r²SCAN predicts that Pt5 Ru1 Sc6 (space group Cmmm, #65) has a reflectance (450 nm) of 30 %, a reflectance (550 nm) of 46 %, a reflectance (633 nm) of 58 % and a reflectance (650 nm) of 59 %.
r²SCAN gives Ga2 Sc1 Zr2 (space group P4/mbm, #127) a quadrupole coupling size (Zr) of 23.5 MHz, a highest NQR line (Zr) of 7.03 MHz, a field gradient Vzz (Ga) of -2.61 ×10²¹ V/m², a field gradient's asymmetry (Ga) of 0.53, a quadrupole coupling size (Ga) of 10.8 MHz and a highest NQR line (Ga) of 5.65 MHz.